First-principles data

silicon (111) capped with OH, one group per top silicon atom, one impact of a neutral 25 eV Ar atom, normal incidence (θ = 0°), target point 0.1 Å from the highest Si atom, passing 0.70 Å from H 2.1 Å above the top and 0.18 Å from O 1.7 Å above the top, slab held at 0 K, depth below the uppermost host atom (negative values above it) / r2SCAN molecular dynamics (remark: one trajectory, not a mean) / depth of the projectile (at 82.7 fs): -2.81 Å / depth of the projectile (at 123.3 fs): -3.08 Å / depth of the projectile (at 164 fs): -3.46 Å / depth of the projectile (at 205.1 fs): -3.95 Å / depth of the projectile (at 245.4 fs): -4.48 Å